Within hybrid DFT (HSE06), UNi2P2 (I4/mmm) (+1.5% uniaxial strain along [110]) is found to have a calculated bandgap of 0.00 eV.
Nb2Co3Ir (R-3m) was studied in DFT-PBEsol, where its calculated bandgap equals 0.00 eV.
Within hybrid DFT (HSE06), Mg2Zn3S5 (Imm2) is found to have a calculated bandgap of 3.67 eV.
Within RS-DDH, spinel Ga₂O₄Zn (+0.8% uniaxial strain along [001]) is found to have a calculated bandgap of 4.90 eV.